## Zr3TiO8 [C222], -1.5% biaxial strain in the (100) plane
PBE+U results
remark: doubtful: it includes the strain energy of another functional's geometry
energy relative to the unstrained cell: 8.471 meV/atom

## MgCdW2O8 [P2]
PET-OMat-S (machine-learned potential) results
volume: 12 Å³ per atom

## Pb2ZrRuO6 [P4mm], at 8 GPa
revTPSS results
density of states within about 0.2 eV of the Fermi level: 0.440 states/eV per atom

## Al2PAs [R3m]
GW (G0W0@PBEsol) results
calculated band gap: 2.0 eV

## Na2LiCo3O6 [C2/m], -1.5% biaxial strain in the (001) plane
GGA-PBE results
calculated smallest direct gap: 0.955 eV

## BaSrTi2O6 [P4/mmm], -1% uniaxial strain along [110]
rigid-ion Morse (force field) results
energy relative to the unstrained cell: 0.583 meV/atom
uniaxial stress, positive in tension: -1.506 GPa

## ordered Hf0.4Zr0.4Ti0.2N [Immm]
PET-OMat-S (machine-learned potential) results
lowest optical phonon at the zone centre (negative if imaginary): 112.0 cm⁻¹

## Al3AgSn [Cm]
PET-OMat-S (machine-learned potential) results
remark: without LO-TO splitting
top optical phonon: 312 cm⁻¹